With PBEsol, we obtain for SbTaO4 [Cmc21] a G_VRH of 37.35 GPa, an E_Hill of 96.65 GPa, a Poisson's ratio from the Hill-averaged bulk and shear moduli of 0.294, an aggregate compressional wave velocity VP of 4.156 km/s and a transverse elastic wave velocity in the polycrystal of 2.245 km/s.
With GFN1-xTB (tight binding), we obtain for Sn2SiGe4C [Cm] a highest Γ-point phonon frequency of the simulation cell of 673.9 cm⁻¹.